DFT results

ordered In$_{0.5}$Ga$_{0.5}$Se in P3m1 / PBEsol+D3(BJ) / CBM effective mass: 0.09 m0
NaAgSe in Cmme / DFT (PBEsol) / CBM effective mass: 0.38 m0
CO$_{2}$ in P4$_{2}$/mnm / r2SCAN+rVV10 / CBM effective mass: 0.71 m0
CaMgPH in R$\bar{3}$m / HLE17 / CBM effective mass: 0.59 m0
CsHgSbCl$_{6}$ in P312 / TASK / CBM effective mass: 2.55 m0
ordered Mo$_{0.75}$W$_{0.25}$S$_{3}$ in Cm / rev-vdW-DF2 / CBM effective mass: 1.16 m0
Cs5CuAs2 in R-3m / r2SCAN meta-GGA / CBM effective mass: 0.43 m0
C$_{14}$N$_{2}$H$_{6}$SeO in P1 / r2SCAN+D4 (remark: doubtful) / CBM effective mass: 0.48 m0
LiCdAlTe3 in Cm / MVS / CBM effective mass: 0.36 m0
NaClF in I4/mmm, +0.8% (110) biaxial strain / r2SCAN meta-GGA / CBM effective mass: 1.12 m0
Nb$_{9}$AsO$_{25}$ in P4/n, +3% strain along [110], no Poisson relaxation / DFT (PBEsol) (remark: doubtful) / CBM effective mass: 1.07 m0
SnGeS$_{3}$ in P2$_{1}$/c / rev-vdW-DF2 / CBM effective mass: 0.81 m0